First-principles data

formula  space group  case  functional  remark  surface energy [J/m2]
Ta8Sn(100) surface  No. 139  slab thickness = 4.9 Å  r²SCAN  -  3.09
In2Sn7(10-11) surface  No. 162  slab thickness = 8.5 Å  HSE06  doubtful: it includes the strain energy of another functional's geometry  0.38